DFT results

Compound, Symmetry, Case, Theory, Energy relative to the P3m1 ordering with 38% unlike pairs [meV per atom]
HfSSe, P3̄m1, "P3̄m1 configuration, 12% heteroatomic pairs", MACE-MPA-0+D3(BJ) (machine-learned potential), 2.831
ordered Mg₀.₅Zn₀.₅O, P3m1, "P3m1 configuration, 25% heteroatomic pairs", SevenNet-0 (machine-learned potential), 2.851